Compound & Functional & Result \\
\hline
Ag(100)|MgO|MgO|NiO at −0.4% strain & PBE+U & work function 3.63 eV; ordering energy 64.8 meV; film's stress -2.37 N/m; work of separation 0.377 J/m² \\
1.2% compressively strained MgO/NiO/MgO/Pd(100) heterostructure & VASP (PBE+U) & work function 3.51 eV; ordering energy 79.3 meV; film's stress -25.6 N/m; work of separation 0.670 J/m² \\
MgO/NiO/MgO/Au(100) under 1% compressive strain & our DFT code (r2SCAN) & work function 3.44 eV; ordering energy 142 meV; film's stress 0.445 N/m; work of separation 0.642 J/m² \\
Mo(100)|CaO|MnO|MgO at −1.2% strain & VASP (PBE+U) & work function 2.57 eV; ordering energy 36.8 meV; work of separation 1.62 J/m² \\